Computed values

- Cu3Zn2Al2 in R-3m, No. 166: r2SCAN meta-GGA hyperbolic bandwidth 0.00 eV, average interband ε₂ between 800 and 2500 nm 21
- SrMg6In4 in P-6m2, No. 187: r2SCAN meta-GGA hyperbolic bandwidth 0.00 eV, average interband ε₂ between 800 and 2500 nm 49
- Y3Mg2Ag3 in Immm, No. 71: r2SCAN meta-GGA hyperbolic bandwidth 0.00 eV, average interband ε₂ between 800 and 2500 nm 34
- MnCu3 in I4/mmm, No. 139: r2SCAN meta-GGA hyperbolic bandwidth 0.00 eV, average interband ε₂ between 800 and 2500 nm 17